formula; symmetry; case; method; remark; γ_surf [J/m^2]
ScPt3Ga3; R-3; (10-11) surface, 11.0 Å film; MACE-MPA-0 (machine-learned potential); -; 1.08
Ru3Ir; P63/mmc; (0001) surface, 8.6 Å film; DFT-LDA; doubtful: it includes the strain energy of another functional's geometry; 3.16
tetragonal Cs2GeCl5Br (100); I4mm, tetragonal; film thickness 11.0 Å; HISS; doubtful: it includes the strain energy of another functional's geometry; 0.10
monoclinic BaIn3Bi2 (110); C2/m, monoclinic; film thickness 10.6 Å; hybrid DFT (HSE06); doubtful: it includes the strain energy of another functional's geometry; 0.33
hexagonal HfAuAl (11-20); P6_3/mmc, hexagonal; film thickness 8.9 Å; PET-OMat-S (machine-learned potential); -; 1.48
InGeBr3; R-3; (10-11) surface, 12.2 Å film; HSEsol; doubtful: it includes the strain energy of another functional's geometry; 0.08
orthorhombic CoGeTe (001); Pbca, orthorhombic; film thickness 16.5 Å; DFT (r2SCAN); -; 0.76
Y2Rh2Au; P4/mbm; (100) surface, 10.7 Å film; DFT (PBEsol); -; 1.63
tetragonal BaAu2AgGa (100); I-4m2, tetragonal; film thickness 6.7 Å; PET-OMAD-S (machine-learned potential); -; 0.73
rhombohedral PtPdNi2 (11-20); R3m, rhombohedral; film thickness 4.0 Å; EAM (force field); -; 2.24
tetragonal Ca3MgIn4 (110); P4/mmm, tetragonal; film thickness 10.5 Å; DFT (PBEsol); doubtful: the cells may differ in a second way, such as a distortion that only some of them made, so their differences needn't come from the stated change; 0.64
Ba2SrAl2As4; C2/m; (010) surface, 8.3 Å film; r2SCAN+D3(BJ); doubtful: it includes the strain energy of another functional's geometry; 0.99
HfTaAg; P4/nmm; (001) surface, 9.6 Å film; r2SCAN+D3(BJ); -; 3.83
lisiguangite (CuPtBiS3); -; (001)-oriented surface, film thickness 12.5 Å; vdW-DF2; doubtful: it includes the strain energy of another functional's geometry; 0.32
orthorhombic Mo3CoNi2Si3 (010); Imm2, orthorhombic; film thickness 8.1 Å; DFT (PBEsol); -; 2.00
orthorhombic Sr2CdSb2 (100); Cmc2_1, orthorhombic; film thickness 9.5 Å; DFT (r2SCAN); -; 0.76
tetragonal PdIn4 (101); P4/nbm, tetragonal; film thickness 4.3 Å; DFT (r2SCAN); doubtful: it includes the strain energy of another functional's geometry; 0.60
hexagonal V3Se4 (0001); P6_3/m, hexagonal; film thickness 8.3 Å; DFT (r2SCAN); -; 0.25
Zn2In2O5; R3m; (11-20) surface, 3.4 Å film; PBEsol+D3; -; 1.14
tetragonal LaPd4Ge2 (001); P4_2/mnm, tetragonal; film thickness 9.8 Å; DFT (r2SCAN); -; 1.44
tetragonal Au2Sn (101); I4/mmm, tetragonal; film thickness 13.6 Å; r2SCAN+SOC; doubtful: it includes the strain energy of another functional's geometry; 0.58
tetragonal TaW4Mo4 (100); I4/mmm, tetragonal; film thickness 14.2 Å; DFT (PBEsol); -; 3.98
Pt2Ni; I4/mmm; (100) surface, 4.1 Å film; MEAM (force field); -; 2.03
LaGa2Al4; Cmmm; (100) surface, 6.3 Å film; r2SCAN+SOC; -; 0.90
rhombohedral ordered InP0.25Sb0.75 (11-20); R3m, rhombohedral; film thickness 9.0 Å; hybrid DFT (HSE06); doubtful: it includes the strain energy of another functional's geometry; 0.39
tetragonal LaIrRhSb2 (100); P4/nmm, tetragonal; film thickness 9.1 Å; DFT (r2SCAN); -; 0.92
monoclinic CdHg4ZnS6 (010); Cm, monoclinic; film thickness 18.4 Å; Stillinger-Weber (force field); -; 0.67
tetragonal ordered In0.8Ga0.2P (100); I-4, tetragonal; film thickness 18.3 Å; r2SCAN+D3(BJ)-ATM; doubtful: it includes the strain energy of another functional's geometry; 1.20
orthorhombic Ti4NiAl7 (001); Immm, orthorhombic; film thickness 6.0 Å; hybrid DFT (HSE06); doubtful: it includes the strain energy of another functional's geometry; 1.93
SrRuPF; P4/nmm; (100) surface, 10.0 Å film; PET-MAD-S 1.6 (machine-learned potential); -; 1.33
monoclinic Co3Ni2O8 (100); C2/m, monoclinic; film thickness 13.3 Å; r2SCAN+rVV10; doubtful: it includes the strain energy of another functional's geometry; 1.19
orthorhombic TaRh2 (010); Cmmm, orthorhombic; film thickness 17.9 Å; DFT (r2SCAN); -; 2.81